DFT results

## zincblende boron monophosphide in #216, La$_{\mathrm{B}}$ defect, charge state 0, optimized geometry with off-center La
HSE06 hybrid DFT results
remark: from a small supercell, whose images affect the defect strongly; rough, as an atom is too loosely held to be harmonic; the force constants are rough
longitudinal force constant between La and each of the 3 nearest P atoms neighboring it or its starting site: 12.1 eV/Å²
longitudinal force constant between La and each of the 2 nearest B atoms neighboring it or its starting site: 3.5 eV/Å²
radial force constant for the 4th shortest La–P contact (counting P atoms neighbouring La or its unrelaxed site): 8.3 eV/Å²